Calculated properties

| compound | symmetry | system | functional | result |
|---|---|---|---|---|
| Sn2Pd3Ni3 | Pmm2 | - | DFT (r2SCAN) | N(E) within ~0.2 eV of EF 0.521 states/eV per atom |
| ZnS2O5 | Pbcn | constrained to the ZnSe2O5 lattice | hybrid DFT (HSE06) | calculated smallest direct gap 4.536 eV |